Simulation summary

CaTh2Cu3Si3 [P-6m2] / r²SCAN / mean atomic volume 20.1 Å³/atom
RaPaF7 [P2_1/m] / r²SCAN / mean atomic volume 16.3 Å³/atom
Ba2Pd2BBr2 [I4/mmm] / r2SCAN+rVV10 / mean atomic volume 25.5 Å³/atom
TmGaO3 [P-3c1] / r²SCAN / mean atomic volume 11.8 Å³/atom
SrEuBr2F2 [P4mm] / r2SCAN+rVV10 / mean atomic volume 21.2 Å³/atom
HgSeSO7 [P2_1] / r²SCAN / mean atomic volume 16.0 Å³/atom
Li2BeCl4 [Fd-3m] / r²SCAN / mean atomic volume 17.6 Å³/atom
Hf2Ir5Au [P4/mmm] / r²SCAN / mean atomic volume 15.6 Å³/atom